First-principles data

Calculations on the reaction HfI4 → HfI3* + I* at a full inhibitor layer of ethanol (bound by EtOH → C2H5O* + ½ H2; 5.7 per nm²), less one molecule per cell, on bare Ru(0001) (1.57 nm² cell) with r²SCAN+rVV10 (remark: the inhibitors move aside, over an unknown barrier) yield a Bader atomic charge of the Ru atom taking part in the reaction, at the transition state of -0.07 e, a Bader atomic charge of the Hf atom taking part in the reaction, at the transition state of 1.97 e and a Bader atomic charge of the I atom taking part in the reaction, at the transition state of -0.22 e.